Crystal  Symmetry  System  Method  Remark  Result
CsAuTe  -  thin film exposing the (001) face, thickness ≈ 14 Å, K substituted for the outermost Cs  DFT (PBEsol)  -  E_vac − E_VBM 4.0 eV
chromium diarsenide  Cmc21, No. 36  (010) face, slab thickness = 5.7 Å  DFT (r2SCAN)  -  largest local magnetic moment (spin contribution) 3.205 μB
RhAl3  P63/mmc  (0001) surface, 11.6 Å film  DFT (PBEsol)  -  electron work function 3.9 eV
InSbSe  -  sheet  DFT (LDA)  doubtful  E_vac − E_VBM 5.4 eV
MoWMnAl  F-43m, No. 216  -  hybrid DFT (HSE06)  -  density of states N(E) averaged over approximately E_F ± 0.4 eV 0.319 states/eV per atom; spin polarisation near the Fermi level 40.65 %; largest local magnetic moment (spin contribution) 4.002 μB
Sb2Te3  P-3m1  sheet, 2 layers  r2SCAN+D3(BJ)  -  mean distance to the closest neighbouring atom 3.025 angstrom; thickness between the outermost atoms 17.97 angstrom; avg. interlayer spacing 10.60 angstrom
Rb4ZnCdPbSn  Cm, No. 8  -  DFT (r2SCAN)  -  K_0 14 GPa
Zr3O  P6322, No. 182  Mo_Zr, 1 out of 18  BEEF-vdW  -  density of states N(E) averaged over approximately E_F ± 0.4 eV 0.702 states/eV per atom
Fe4PdNi7  P-1  (001) surface, 18.4 Å film  WC  -  net magnetic moment μ 1.4 μB/atom
CoPt4  I4/m, No. 87  -  DFT (PBEsol)  -  cell length a 6.093 angstrom; unit cell dimension c 3.847 angstrom; ρ_calc 19.52 g cm⁻³; mean distance to the closest neighbouring atom 2.692 angstrom; smallest interatomic separation 2.686 angstrom
LaAuS2  C2/m, No. 12  (010) face, slab thickness = 9.2 Å  PBEsol+D3(BJ)  -  electron affinity (EA) 3.5 eV
Mg2HgZn5S8  P3m1, No. 156  V_Zn⁰ (site 3 of 5), vs. pure elements, 64 atoms/cell  r2SCAN+D4  doubtful: the cell isn't fully relaxed  defect formation energy 4.6 eV
MoPt3  Pmmm, No. 47  (110) face, slab thickness = 9.0 Å  MACE-MPA-0 (machine-learned potential)  -  surface energy σ 1.8 J m-2
SrPd2SnAs  P4/nmm, No. 129  V_Sn⁰, 30-atom supercell  DFT (PBEsol)  doubtful: it relaxed to a cell whose proportions differ from the given one's by over 8%  density of states N(E) averaged over approximately E_F ± 0.4 eV 0.457 states/eV per atom
Sn5As4P  I4/mmm, No. 139  (110) face, slab thickness = 11.3 Å  DFT (r2SCAN)  doubtful  electron work function 4.6 eV
zinc peroxide  Pa-3, No. 205  (001) face, slab thickness = 9.8 Å  hybrid DFT (HSE06)  -  surface energy σ 0.6 J m-2